HSE06+D3(BJ) gives the Be_In defect in InSiTe₃ (space group P3̄1m) (1/6 substitution) a calculated largest gap near EF of 0.616 eV and a calculated ε(lowest unoccupied) − ε(highest occupied) of 0.000 eV.
HSE12 predicts that the N_O defect (next to 1 Al and 1 Si) in Ca₃Al₃Si₂SbO₁₄ (space group P321) (1/42 substitution) has a calculated largest gap near EF of 3.748 eV, a calculated ε(lowest unoccupied) − ε(highest occupied) of 3.748 eV, a net spin magnetization integrated over the cell of 1 μ_B and a maximum local spin moment of 0.564 μ_B.
DFT (r2SCAN) gives a neutral H interstitial in GaAlN2 (space group P4/nmm) (32-atom cell) a calculated largest gap near EF of 2.248 eV and a calculated ε(lowest unoccupied) − ε(highest occupied) of 0.000 eV.
hybrid DFT (HSE06) gives Sr2CoGe2O7 (space group P-421m) (remark: doubtful) a calculated largest gap near EF of 3.204 eV.
DFT (r2SCAN) gives the neutral V_Sn defect in a sheet of PdSnSe₄ (36-atom simulation cell) a calculated largest gap near EF of 0.407 eV and a calculated ε(lowest unoccupied) − ε(highest occupied) of 0.407 eV.
B3LYP gives the neutral V_Zn defect (site 2 of 6) in Zn₆S₄SeTe (space group Cm) (36-atom simulation cell) a calculated largest gap near EF of 1.671 eV and a calculated ε(lowest unoccupied) − ε(highest occupied) of 1.671 eV.
In the lab, undoped CuGaS2 (chalcopyrite, I-42d) shows a band gap of 2.43 eV (direct). HISS gives the Fe_Ga defect in chalcopyrite copper gallium sulfide (1/8 substitution) a calculated largest gap near EF of 1.706 eV, a calculated ε(lowest unoccupied) − ε(highest occupied) of 1.706 eV, a net spin magnetization integrated over the cell of 5 μ_B and a maximum local spin moment of 3.942 μ_B.
DFT (PBEsol) predicts that the Sb_Hf defect in CaLa₂HfO₆ (space group R3) (1/4 substitution) has a calculated largest gap near EF of 2.289 eV and a calculated ε(lowest unoccupied) − ε(highest occupied) of 0.123 eV.